DFT results

non-crystalline InGaZnO₄, O atom (bonded to 1 In and 3 Zn; 3.17 Å from the defect) at interstitial H (charge -1; as H on metal; nearest metals Zn at 1.7 Å, Zn at 1.7 Å, Ga at 2.8 Å, Zn at 3.4 Å and Ga at 3.5 Å)
functional: r²SCAN
remark: such values missed their lab check; a learned potential made the glass; usually not the lowest form at this charge; includes a lasting rearrangement of the glass
quadrupole coupling C_Q of ¹⁷O: 1.63 MHz
field-gradient asymmetry η: 0.62